{"formula": "OH-terminated α-cristobalite SiO2(101), 4.9 single SiOH/nm²", "case": "reaction O-Mn(C5H5)* + NH3 → O-Mn(NH2)* + CpH (co-reactant's ligand exchange; following O-H* + MnCp2 → O-Mn(C5H5)* + CpH; the grafted Mn is bonded to one O and one OH of the surface), A = 1.63 nm² per surface cell", "xc": "transition-state theory on r²SCAN+rVV10", "remark": "this method missed its lab check on barriers; the products lie above the transition state; the reference surface isn't in its lowest form", "log k (base 10, s⁻¹) referenced to the adsorbed state, T = 400 °C": 3.5}